LiTaCoAl (F-43m, #216), neutral vacancy on the Al sublattice (V_Al), 32 atoms per supercell, pure elements as reference | DFT (LDA) (remark: doubtful: it includes the strain energy of another functional's geometry) | defect formation energy: 4.8 eV
Sc₂HfZr₃Zn₆ (I4mm, #107) | DFT-r2SCAN | volume: 18 Å³/atom
La₂Pt₄NiGa₃ (C222, #21) | OFR2 | density of states within about 0.4 eV of the Fermi level: 0.657 states/eV per atom
Hf₂Fe₃Sn (P6₃/mmc, #194), neutral Fe on the Sn site (Fe_Sn), 36 atoms per supercell, pure elements as reference | DFT-PBEsol | defect formation energy: 0.5 eV
Hf5Te4 (I4/m) | DFT-r2SCAN | lattice constant a: 10.72 Å | lattice constant c: 3.791 Å | density: 10.70 g/cm³ | mean distance to the nearest neighbour: 2.925 Å | shortest distance between two atoms: 2.904 Å
La₃Co₂Si₂N₃(1 0 0) slab (I4/mmm, #139), thickness t = 5.7 Å | DFT-HSE06 (remark: doubtful: it includes the strain energy of another functional's geometry) | surface energy: 1.9 J/m2
InGa₃PAs₃ (P3m1, #156), P-site Te (Te_P), sublattice concentration 1/4 | DFT-r2SCAN (remark: doubtful) | substitution energy: 0.8 eV
YInAl₂N₄ (I-4, #82), neutral vacancy on the Al sublattice (V_Al) (site 1 of 2), 40 atoms per supercell, pure elements as reference | DFT-HSE06 | defect formation energy: 9.4 eV